LuCuAs<sub>2</sub> (P4/nmm), (100) slab, 9.5 Å thick layer by r2SCAN+SOC (remark: doubtful: it includes the strain energy of another functional's geometry) → surface energy γ 1.24 J/m^2
AuCu2In4 (C2/m), (100) surface, 10.7 Å film by r2SCAN+SOC → vacuum work function 4.27 eV
SnSi6 (R3m), Ga substituting for Si (site 7 of 12), 2.08% Ga by optB86b-vdW → computed E<sub>LUMO</sub> − E<sub>HOMO</sub> 0.000 eV
Zn<sub>4</sub>S<sub>3</sub>Se (P6<sub>3</sub>mc), P replacing Se (P<sub>Se</sub>), on 1 of 6 sublattice sites by r2SCAN+D3(BJ)+SOC (remark: doubtful: it includes the strain energy of another functional's geometry) → energy of substitution 1.99 eV